Computed values

r2SCAN predicts that the (01-12) surface of Ti5Al2C3 (space group R-3m) has a surface energy of 2.10 J/m^2.